Simulation summary

Rb₃Ag₂HP₄O₁₄ (P1̄, triclinic) / r2SCAN shifted to the HSE06 gap / calculated onset–gap separation (E_onset − E_gap) 0.00 eV / lowest photon energy with direct absorption coefficient α_dir ≥ 10 μm⁻¹ 2.45 eV / direct optical absorption coefficient α at λ = 589 nm 0.00 per μm / ideal PCE at 0.5 μm absorber thickness (direct transitions only) 10.2 %
Sr6Bi2SbN (P21/c) / r2SCAN shifted to the HSE06 gap with spin–orbit coupling / calculated onset–gap separation (E_onset − E_gap) 0.02 eV / lowest photon energy with direct absorption coefficient α_dir ≥ 10 μm⁻¹ 1.71 eV / direct optical absorption coefficient α at λ = 589 nm 25 per μm / ideal PCE at 0.5 μm absorber thickness (direct transitions only) 22.4 %
Cu₂SiSe₃ (Cmc2₁, orthorhombic) / r2SCAN shifted to the HSE06 gap / calculated onset–gap separation (E_onset − E_gap) 0.08 eV / lowest photon energy with direct absorption coefficient α_dir ≥ 10 μm⁻¹ 2.39 eV / direct optical absorption coefficient α at λ = 589 nm 5.2 per μm / ideal PCE at 0.5 μm absorber thickness (direct transitions only) 25.7 %
TlAgI2 (I4/mcm) / r2SCAN+rVV10 shifted to the HSE06 gap / calculated onset–gap separation (E_onset − E_gap) 0.73 eV / lowest photon energy with direct absorption coefficient α_dir ≥ 10 μm⁻¹ 3.45 eV / direct optical absorption coefficient α at λ = 589 nm 0.018 per μm / ideal PCE at 0.5 μm absorber thickness (direct transitions only) 8.4 %
Na₂TbYSe₄ (P2/m, monoclinic) / r2SCAN+rVV10 shifted to the HSE06 gap (remark: 4f levels left out) / calculated onset–gap separation (E_onset − E_gap) 0.92 eV / lowest photon energy with direct absorption coefficient α_dir ≥ 10 μm⁻¹ 3.63 eV / direct optical absorption coefficient α at λ = 589 nm 0.00 per μm / ideal PCE at 0.5 μm absorber thickness (direct transitions only) 0.9 %
FrNaAg₂Po₂ (P3̄m1, trigonal) / r2SCAN+rVV10 shifted to the HSE06 gap / calculated onset–gap separation (E_onset − E_gap) 0.03 eV / lowest photon energy with direct absorption coefficient α_dir ≥ 10 μm⁻¹ 1.66 eV / direct optical absorption coefficient α at λ = 589 nm 16 per μm / ideal PCE at 0.5 μm absorber thickness (direct transitions only) 12.6 %
RbPbI3 (Pnma) / r2SCAN shifted to the HSE06 gap with spin–orbit coupling / calculated onset–gap separation (E_onset − E_gap) 0.06 eV / lowest photon energy with direct absorption coefficient α_dir ≥ 10 μm⁻¹ 2.92 eV / direct optical absorption coefficient α at λ = 589 nm 0.00 per μm / ideal PCE at 0.5 μm absorber thickness (direct transitions only) 12.0 %
Ba₂SnTe₂F₂ (P4̄m2, tetragonal) / r2SCAN+rVV10 shifted to the HSE06 gap / calculated onset–gap separation (E_onset − E_gap) 0.41 eV / lowest photon energy with direct absorption coefficient α_dir ≥ 10 μm⁻¹ 2.01 eV / direct optical absorption coefficient α at λ = 589 nm 16 per μm / ideal PCE at 0.5 μm absorber thickness (direct transitions only) 19.4 %
C₄H₄N₄O₂ (Pccn, orthorhombic) / r2SCAN+rVV10 shifted to the HSE06 gap / calculated onset–gap separation (E_onset − E_gap) 0.19 eV / lowest photon energy with direct absorption coefficient α_dir ≥ 10 μm⁻¹ 3.48 eV / direct optical absorption coefficient α at λ = 589 nm 0.00 per μm / ideal PCE at 0.5 μm absorber thickness (direct transitions only) 1.3 %
LaAlSe₂ (Pm, monoclinic) / r2SCAN shifted to the HSE06 gap / calculated onset–gap separation (E_onset − E_gap) 0.70 eV / lowest photon energy with direct absorption coefficient α_dir ≥ 10 μm⁻¹ 1.61 eV / direct optical absorption coefficient α at λ = 589 nm 34 per μm / ideal PCE at 0.5 μm absorber thickness (direct transitions only) 11.2 %
Na3Er2PuS6 (C2/m) / r2SCAN shifted to the HSE06 gap (remark: 4f levels left out) / calculated onset–gap separation (E_onset − E_gap) 0.29 eV / lowest photon energy with direct absorption coefficient α_dir ≥ 10 μm⁻¹ 4.22 eV / direct optical absorption coefficient α at λ = 589 nm 0.00 per μm / ideal PCE at 0.5 μm absorber thickness (direct transitions only) 3.4 %
RaAg₂SiS₄ (I222, orthorhombic) / r2SCAN shifted to the HSE06 gap / calculated onset–gap separation (E_onset − E_gap) 1.37 eV / lowest photon energy with direct absorption coefficient α_dir ≥ 10 μm⁻¹ 3.85 eV / direct optical absorption coefficient α at λ = 589 nm 0.00 per μm / ideal PCE at 0.5 μm absorber thickness (direct transitions only) 2.8 %